Computed values

BaIr2In5 (space group Immm); PBEsol; volume 24 A^3/atom
La3Rh9P2 (space group P-3m1), sulfur incorporated on the phosphorus sublattice (SP), 1 in 4; r²SCAN; DOS within ~0.4 eV of E_F 0.566 states/eV per atom
TiPdZn2 (space group F-43m), neutral palladium on the zinc site (PdZn) (next to 4 Pd and 4 Zn), 32-atom cell; r²SCAN; mean outward displacement of first-shell atoms from the defect site 0.050 Å; largest atomic shift in the host crystal 0.111 Å
CaTi2O4 (space group Cmcm), cadmium incorporated on the titanium sublattice (CdTi), 1 in 12; r2SCAN+SOC (remark: doubtful: it includes the strain energy of another functional's geometry); energy of substitution 4.0 eV
KNbO3 (space group Amm2), Mo substituting for Nb, 1 in 6; r²SCAN; energy of substitution 3.2 eV
Mg4Au3Ga (space group P4/mmm), (110) facet, 11.6 Å film; r2SCAN+SOC; work function φ 4.1 eV
B2 ScIr, (110) facet, 6.8 Å film; PBEsol; specific surface energy 2.0 J/m2
PtCuAl, (110)-oriented slab, about 8 Å thick, with Ni for the outermost Cu; r²SCAN (remark: doubtful); DOS within ~0.2 eV of E_F 0.578 states/eV per atom